bare TiN(100), ordered monolayer of the thiol C4H10S (R-SH → RS* + ½ H2, R = butyl), 3.74 molecules per nm², 1 per cell by rev-vdW-DF2 (remark: this kind of calculation missed its lab check; such tilts were far too large) -> inclination of the molecular tails to the surface normal 57 deg